alpha-Al2O3 in R-3c, iron atom occupying an aluminum lattice site, spin-2 center in the -1 charge state, symmetry close to C1 by r²SCAN on HSE06 geometries -> total spin-up minus spin-down population of the Al atoms 0.01 electrons, total spin-up minus spin-down population of the Fe atoms 3.61 electrons, total spin-up minus spin-down population of the O atoms 0.38 electrons